With r2SCAN, we obtain for Ir (Fm-3m) (under a constant hydrostatic tension of 2 GPa, in tension along [100], other stresses relaxed, stress and strain counted from the hydrostatic state) an interatomic distance for the most elongated Ir–Ir neighbor pair under 0% tensile strain of 2.723 Å, an interatomic distance for the most elongated Ir–Ir neighbor pair under 1% tensile strain of 2.733 Å, an interatomic distance for the most elongated Ir–Ir neighbor pair under 2.5% tensile strain of 2.748 Å, an interatomic distance for the most elongated Ir–Ir neighbor pair under 5% tensile strain of 2.775 Å, an interatomic distance for the most elongated Ir–Ir neighbor pair under 7.5% tensile strain of 2.804 Å and an interatomic distance for the most elongated Ir–Ir neighbor pair under 10% tensile strain of 2.833 Å.